[r²SCAN] Zn2SiTe4 (I-42m): maximum phonon frequency at Γ (simulation cell) = 353.5 cm^-1
[r²SCAN] InCdPSe (R3m): maximum phonon frequency at Γ (simulation cell) = 336.1 cm^-1
[r²SCAN] Al3GaP2AsSb (Pmm2): maximum phonon frequency at Γ (simulation cell) = 405.8 cm^-1, energy of mixing ΔE_mix (reference states: Ga4P2AsSb and Al4P2AsSb, both in space group Pmm2) = 11.94 meV/atom
[r²SCAN] Hg3STe2 (Cmc2_1): maximum phonon frequency at Γ (simulation cell) = 248.7 cm^-1